Calculated properties

Na3Ag2AuF6 [C2/m] | r²SCAN | ΔEf: -2.0 eV per atom
MgPb4Se5 [Immm] | r²SCAN | ΔEf: -0.8 eV per atom
Hg4SeTe3 [P3m1] | MACE-MPA-0 (machine-learned potential) | ΔEf: -0.2 eV per atom
La2CuPtAu2Ge4 [C222] | HSE06 | ΔEf: -0.7 eV per atom
Mn3Ga2Al [Cmmm] | mBEEF (remark: doubtful: it includes the strain energy of another functional's geometry) | ΔEf: -0.2 eV per atom
MgZnHg2O4 [P-1] | AM05 | ΔEf: -1.2 eV per atom
SrPbCdO2Cl2 [Cm] | SCAN+rVV10 | ΔEf: -2.0 eV per atom
Lu5In [P4/mmm] | SevenNet-0 (machine-learned potential) | ΔEf: -0.2 eV per atom
CdHg2ZnS4 [Cm] | r²SCAN | ΔEf: -0.6 eV per atom
Tl2SnCd2Te4 [C2/m] | PET-OMAD-S (machine-learned potential) | ΔEf: -0.3 eV per atom
MgHg3ZnTe5 [R3m] | HSE06 | ΔEf: -0.5 eV per atom
ScInN2 [Cm] | LDA (remark: doubtful: it includes the strain energy of another functional's geometry) | ΔEf: -1.1 eV per atom
WIrCu [P4/nmm] | PET-OMat-S (machine-learned potential) | ΔEf: 0.0 eV per atom
Ga3AlAs2Sb2 [P3m1] | r²SCAN | ΔEf: -0.3 eV per atom
Po3Se4S2 [P1] | HSE06+D3(BJ) | ΔEf: -0.1 eV per atom
KMnF2Cl2 [P4/mmm] | r2SCAN-L | ΔEf: -2.2 eV per atom
Ti3S3Se2Te [R3] | r2SCAN+D3(BJ) | ΔEf: -1.4 eV per atom
CdPbS2 [P4/mmm] | optB88-vdW | ΔEf: -0.7 eV per atom
BaSrPBr [R3m] | LAK | ΔEf: -1.8 eV per atom
ordered Mg0.4Zn0.6O [I-4m2] | r²SCAN | ΔEf: -2.2 eV per atom
RuPdGa2 [Fm-3m] | HSE06 | ΔEf: -0.6 eV per atom
Rb4TlBr5 [I4] | HSE06 | ΔEf: -1.7 eV per atom
NiInSn [I4/mmm] | LDA | ΔEf: -0.2 eV per atom
GaAl2AsP2 [Cm] | LDA (remark: doubtful: it includes the strain energy of another functional's geometry) | ΔEf: -0.5 eV per atom
HfTaNbC3 [I4mm] | r2SCAN+D3(BJ)+SOC | ΔEf: -0.9 eV per atom
MnCu2SnTe3Se [Cm] | r²SCAN | ΔEf: -0.3 eV per atom
YAlO2S [P4mm] | LAK | ΔEf: -3.1 eV per atom
Nb2TeSe3 [P3m1] | r2SCAN+D3(BJ) | ΔEf: -0.9 eV per atom
Ge2SnTe4 [C2/m] | LDA (remark: doubtful: it includes the strain energy of another functional's geometry) | ΔEf: -0.1 eV per atom
α-calcium hydride | PET-OMAD-S (machine-learned potential) | ΔEf: -0.6 eV per atom [lab value: formation enthalpy -0.652 eV/atom (orthorhombic, C29 type)]
Hf3Ta2NbC6 [P-3m1] | rSCAN | ΔEf: -1.0 eV per atom
Fr2K2OCl2 [I4/mmm] | HSE06 | ΔEf: -1.6 eV per atom